[HSE06 hybrid DFT] near-interface oxygen interstitial in HfO2/SiO2/strained Si0.5Ge0.5(001) (lattice-matched in plane to Si), interface 1 (upper Si0.5Ge0.5(001) against SiO2) + 0.8 Å into a-SiO2, 2 Si bonds at charge 0, 2 Si bonds at charge -2 (remark: one site in one model; shallow levels aren't counted; its rebonding leaves an atom further out short of a bond): thermodynamically stable charge state for E_F at the Si0.5Ge0.5 valence band maximum = 0.00 e, charge state with the lowest formation energy for E_F at the CBM of Si0.5Ge0.5 = -1 e
[HSE06 hybrid DFT] interstitial H near the interface of SiO2 on Si0.5Ge0.5(001) strained to Si, 0.9 Å into the amorphous SiO2 from interface 2, bonded to 1 O at charge +1, bonded to 1 Si at charge -1 (remark: one site in one model; shallow levels aren't counted; its rebonding leaves an atom further out short of a bond): thermodynamically stable charge state for E_F at the Si0.5Ge0.5 valence band maximum = 1 e, charge state with the lowest formation energy for E_F at the CBM of Si0.5Ge0.5 = -1 e
[r2SCAN meta-GGA] Ge vacancy with added 2 H near the interface of pseudomorphic Si0.5Ge0.5 on Si(001), 3.5 angstroms inside the Si0.5Ge0.5 from interface 1 (remark: one site in one model; shallow levels aren't counted): thermodynamically stable charge state for E_F at the Si0.5Ge0.5 valence band maximum = 0.00 e, charge state with the lowest formation energy for E_F at the CBM of Si0.5Ge0.5 = -1 e